First-principles data

Task: estimate the r²SCAN result for Sc3S2 in R-3m, rhombohedral (uniaxial strain ∥ [0001]: +2.4%, transverse dimensions constant).
Answer: DOS near EF (about ±0.2 eV) 0.864 states/eV per atom, unscreened plasma energy averaged over polarisation directions 2.353 eV, ωp (basal plane) 2.188 eV, c-axis Drude plasma frequency 2.654 eV, orientationally averaged ρλ figure of merit 21.95 10⁻¹⁶ Ω m² and basal-plane resistivity scaling figure of merit (ρ0λ) 24.04 10⁻¹⁶ Ω m²

Q: What does r²SCAN+D3(BJ) give for POFCl2 in P21/c, monoclinic?
A: The lowest zone-center optical phonon frequency (negative if imaginary) is 26.38 cm⁻¹.

Task: estimate the r²SCAN result for Al2AsSb in Pmn21, orthorhombic.
Answer: calculated direct band gap 1.072 eV

Q: What does rMGGAC give for Li3TaSe4 in P-43m, cubic (same cell size and shape as Li3TaS4)?
A: The calculated direct band gap is 3.530 eV.

Q: What does HSE06 give for V2TiMoSi4 in Pmm2, orthorhombic (remark: doubtful: it relaxed to a cell whose proportions differ from the given one's by over 8%)?
A: The calculated E_gap is 0.0 eV.

Task: estimate the PBEsol result for HfTiNi4 in F-43m, cubic.
Answer: Poisson's ratio νH in the Hill approximation 0.318, longitudinal wave velocity of the polycrystalline aggregate 5.575 km s⁻¹, transverse acoustic velocity vT in polycrystalline form 2.880 km s⁻¹ and Debye characteristic temperature from elastic data 411.5 K

Task: estimate the PET-OMAD-S (machine-learned potential) result for SnSi9 in I-4, tetragonal.
Answer: mean atomic volume 21 A^3/atom

Q: What does r²SCAN give for Sc3MnPb2 in P-3m1, trigonal?
A: The net magnetic moment μ is 0.4 μB per atom.

Q: What does PBE0 give for BeCdSe2 in Cm, monoclinic?
A: The calculated direct band gap is 3.137 eV.

Task: estimate the PET-MAD-S 1.6 (machine-learned potential) result for Ag2Al in Cmmm, orthorhombic.
Answer: mean atomic volume 17 A^3/atom

Q: What does HSE06 give for LuTiNO2 in I212121, orthorhombic (same cell size and shape as LaTiNO2)?
A: The mean distance to the closest neighbouring atom is 2.078 Å and the average Lu-site bond length (5 nearest neighbors) is 2.333 Å.

Task: estimate the GLLB-SC result for MgCd3SeTe2S in Pm, monoclinic.
Answer: directionally averaged hole effective mass (harmonic mean) 0.336 m_0